Simulation summary

When WNi4 (I4/m) is calculated with r2SCAN + Boltzmann transport (remark: this method missed its lab check), the electron-phonon resistivity at 673 K along [100] is 74.0 μΩ cm, the ρ_ph along the c axis at 673 K is 45.2 μΩ cm and the ρ_ph,avg at 673 K (average over directions) is 61.0 μΩ cm.